Calculated properties

[r2SCAN meta-GGA] Ca4SeS3 (space group P2/c): energy of formation = -2.4 eV/atom
[r2SCAN meta-GGA] Cu₃PdMg₄ (space group P4/mmm): energy of formation = -0.2 eV/atom
[r2SCAN meta-GGA] Ca5MnS6 (space group C2/m): energy of formation = -2.2 eV/atom
[r2SCAN meta-GGA] CuRh₂Ge (space group Fm-3m): energy of formation = -0.4 eV/atom
[r2SCAN meta-GGA] CaNiCuSi2 (space group I-4m2): energy of formation = -0.5 eV/atom
[r2SCAN+rVV10] PaCa₂Tl₃S₆ (space group C2/m): energy of formation = -1.6 eV/atom
[r2SCAN meta-GGA] Al₆IrLa (space group P4/mmm): energy of formation = -0.6 eV/atom
[r2SCAN meta-GGA] Sc₃BS₆ (space group Cmc2₁): energy of formation = -1.7 eV/atom
[r2SCAN+rVV10] Pt₄Sr₃Sb₄ (space group Immm): energy of formation = -0.9 eV/atom
[r2SCAN meta-GGA] ZrSr₃Si₂O₉ (space group P2₁/c): energy of formation = -3.4 eV/atom
[r2SCAN meta-GGA] Nb5As3 (space group Pnma): energy of formation = -0.7 eV/atom
[r2SCAN meta-GGA] Ce2ThN3 (space group P-3m1): energy of formation = -1.7 eV/atom
[r2SCAN+U+rVV10] MoCs₂I₄Cl₂ (space group P-1): energy of formation = -1.2 eV/atom
[r2SCAN meta-GGA] Zn₃PdMg₈ (space group P2): energy of formation = -0.2 eV/atom
[r2SCAN meta-GGA] Zn₆PdBa (space group P4/mmm): energy of formation = -0.2 eV/atom
[r2SCAN meta-GGA] SrPd5Si2 (space group Immm): energy of formation = -0.7 eV/atom
[r2SCAN meta-GGA] NiMn₃ (space group Fm-3m): energy of formation = -0.1 eV/atom
[r2SCAN meta-GGA] Y₈Se₃S₄ (space group C2/m): energy of formation = -2.0 eV/atom
[r2SCAN meta-GGA] Au₃Ag₄ (space group C2/m): energy of formation = 0.0 eV/atom
[r2SCAN+U+rVV10] KZnMnBr5 (space group C2/c): energy of formation = -1.3 eV/atom
[r2SCAN meta-GGA] Sr2PtIn (space group Amm2): energy of formation = -0.7 eV/atom
[r2SCAN+rVV10] IrTa₂Se₆ (space group C2/m): energy of formation = -0.7 eV/atom
[r2SCAN+rVV10] C₁₁H₂₀N₂O₃ (space group P1): energy of formation = -0.3 eV/atom
[r2SCAN meta-GGA] AgPd₂Y₄ (space group R-3m): energy of formation = -0.5 eV/atom